Formula & Case & Method & Remark & E(heaped or upright) − E(flat-lying) [eV] \\
\hline
a 2-atom Mn cluster on α-cristobalite SiO2(101) with 2.4 OSiMe3 and 2.4 OH per nm² & unreacted with the surface & HSE06+D3(BJ)//r2SCAN+rVV10 & the same calculation in r2SCAN+rVV10 missed its lab check; may include a change of the surface itself; an atom lies within the surface; rests on an intact structure that is metastable against reacting with the surface & -0.13 \\
Nb_3 on NH-terminated TiN(111), NH filling every site of the next N layer & not reacted with the substrate & r2SCAN+rVV10 & this method missed its lab check; rests on an intact structure that is metastable against reacting with the surface; an idealized termination & 1.33 \\
Zn_3 on OH-covered monoclinic HfO₂(1̄11) (terminal OH: 2.3 nm⁻², bridging OH: 2.3 nm⁻²) & not reacted with the substrate & PBEsol & the same calculation in r2SCAN+rVV10 missed its lab check & 0.01 \\
platinum cluster (n = 3) on a monolayer MoTe₂ support & not reacted with the substrate & rev-vdW-DF2 & the same calculation in r2SCAN+rVV10 missed its lab check & 0.01 \\